First-principles data

YCoAl2 [Cmcm] was studied in DFT (LDA), where its DOS within ~0.2 eV of E_F equals 0.781 states/eV per atom.

ordered Ga0.75Al0.25As [P-4m2] was studied in DD-r²SCANH+SOC, where its computed minimum direct band gap equals 1.659 eV. Measurements on Ga0.75Al0.25As (alloy, F-43m) find a band gap of 1.81 eV (film, 300 K, direct, reflectivity).

Within HSE06+BSE, ordered Ga0.25Al0.75N [P-4m2] (-3.6% biaxial strain in the (001) plane) is found to have an index of refraction n at a wavelength of 589 nm accounting for electron-hole attraction of 2.242.

Within DFT-PBEsol, Ba3SrZn2S6 [Cm] is found to have a lowest q = 0 optical phonon frequency ν_opt (minus sign if imaginary) of -47.00 1/cm, an orientationally averaged electronic relative permittivity ε_r,∞ of 5.966 and a direction-averaged n(0) of 2.442.